Calculated properties

- SnPt2S2Se4, sheet: HSE06 hybrid DFT ionization potential 6.6 eV
- ordered KCl0.5I0.5(11-20) slab (R-3m, no. 166), 9.1 Å thick film: WC ionization potential 5.1 eV
- CdHgZnS3 (P3m1), (11-20) surface, 4.1 Å film: DFT-LDA ionization potential 6.1 eV
- PbGeSSe(100) slab (Pmn21, no. 31), 6.0 Å thick film: revPBE (remark: doubtful: the cell's symmetry or starting geometry may have kept it from a lower structure) ionization potential 4.2 eV